Calculated properties

low-cristobalite SiO$_2$(101) (single-silanol coverage: 4.9 nm⁻²), band of the symmetric C-H stretch of CH3 bonded to N (6 modes per cell) at the reacting site after the step Zn-O-H* + Hf(NMe2)4 → Zn-O-Hf(NMe2)3* + HNMe2 (earlier: ZnMe2 binds at O-H and loses Me as CH4, then H2O replaces the grafted group's Me with OH, releasing CH4), 1.6 nm² cell
functional: rev-vdW-DF2
remark: not checked against measurements; the product may have lower forms
absolute IR intensity A per cell (E-field perpendicular to the surface): 150 km/mol